Simulation summary

AlCl3 adsorbed on amorphous SiO2 with 4.1 OH per nm², coverage 0.69 per nm², intact
functional: RPA@PBEsol//r²SCAN+rVV10
remark: not checked against measurements; one small patch, and a learned potential made the glass; counts from the monomer, though the vapour can be largely dimers; the surface is metastable, as it has a lower form
electronic adsorption energy ΔE_ads, exothermic negative: -1.62 eV

fluorinated m-HfO2(-111) (18.3 F/nm²) with adsorbed WF6, coverage 0.76 per nm², intact
functional: r²SCAN+rVV10
remark: not checked against measurements; the surface is metastable, as it has a lower form; a bond of the surface opens
electronic adsorption energy ΔE_ads, exothermic negative: -0.52 eV